DFT (r2SCAN) gives an In atom (with a share of the trapped electrons; neighbours O at 2.14, 2.18, 2.21 and 2.33 Å; nearest metal In at 2.94 Å; 1.91 Å from the defect) at an O vacancy (charge 0; the missing O was bonded to 2 In and 1 Zn; nearest metals In at 1.5 Å, In at 1.9 Å, Zn at 2.1 Å, Zn at 3.6 Å and In at 3.6 Å) in a-In-Zn-O (cation ratio In:Zn = 2:1) (remark: a learned potential made the glass; includes a lasting rearrangement of the glass) a change in s-orbital occupation in the atomic sphere relative to the same atom in the defect-free structure of 0.14.

hybrid DFT (HSE06) gives O_i-Al_Ga in monoclinic IGZO (space group P2/m, #10) (no cation disorder, net spin moment 1 μB in charge state -1 and 0 μB in charge state -2, charge state -2 being a metastable configuration) (remark: one charge is never the lowest (negative U); the pair isn't bound at some charges; one vibration describes it poorly; such values missed their lab check) a Huang-Rhys parameter for charge state -1, from the relaxed geometry of charge state -2 of 53, an accepting-mode phonon energy ħΩ for charge state -1, along the -1/-2 configuration coordinate of 22 meV, a Huang-Rhys parameter for charge state -2, from the relaxed geometry of charge state -1 of 55, an accepting-mode phonon energy ħΩ for charge state -2, along the -1/-2 configuration coordinate of 32 meV and a PL band width W(0 K) for hole capture by the -2 state of 0.37 eV.

G0W0@ωB97X-D3(BJ)//ωB97X-D3(BJ) gives gaseous SiOFBr (name: bromofluorooxosilicon) an EB of occupied level 7 (numbered from the HOMO, degenerate levels grouped) of 17.6 eV and an EB of occupied level 8 (numbered from the HOMO, degenerate levels grouped) of 19.8 eV.

r2SCAN on HSE06 geometries predicts that Pt_Zr in m-zirconium oxide (charge +2, spin 1, about C1 symmetry, nucleus: O with 3 Zr at 2.05 to 2.20 Å, 2.76 Å from the atom with the most spin) (remark: a lower, rearranged state exists; in a test radical the isotropic part was over 25% off the all-electron value) has a Fermi contact hyperfine coupling a_iso of ¹⁷O of -4.93 MHz and a ¹⁷O anisotropic HFCC A_aniso (A∥ = A_iso + 2A_aniso) of -4.60 MHz.